First-principles data

According to r2SCAN+D4, Bi₂Sb₆Se₅STe₆ (Pm, monoclinic) (remark: doubtful: it includes the strain energy of another functional's geometry) has a formation energy referenced to the R3m phases of BiSb₃Se₃Te₃ and BiSb₃S₃Te₃ of 2.901 meV per atom.
According to r2SCAN+D4, BiSb₃SeS₂Te₃ (Cm, monoclinic) (remark: doubtful: it includes the strain energy of another functional's geometry) has a formation energy referenced to the R3m phases of BiSb₃Se₃Te₃ and BiSb₃S₃Te₃ of -0.849 meV per atom.